rhombohedral PrNiO3: calculated and measured properties

Lattice constant c
- measured: 13.132 Å (rhombohedral R-3c, 873 K, hexagonal axes)
- measured: 13.106 Å (rhombohedral perovskite, 773 K, powder diffraction)
- calculated, GGA-PBEsol: 12.61 Å

Lattice constant a
- measured: 5.461 Å (rhombohedral perovskite, 873 K, powder diffraction)
- measured: 5.458 Å (rhombohedral perovskite, 773 K, powder diffraction)
- calculated, GGA-PBEsol: 5.404 Å